Simulation summary

HfZrO₄ (HZO) (space group Cmmm, no. 65), interstitial W / hybrid DFT (HSE06) / distance from the W atom to its nearest neighbour, O (charge +6): 1.87 Å / distance from the W atom to its nearest neighbour, O (charge +5): 1.90 Å / distance from the W atom to its nearest neighbour, O (charge +4): 2.01 Å / distance from the W atom to its nearest neighbour, O (charge +3): 2.05 Å / distance from the W atom to its nearest neighbour, O (charge +2): 2.07 Å / distance from the W atom to its nearest neighbour, O (charge +1): 2.14 Å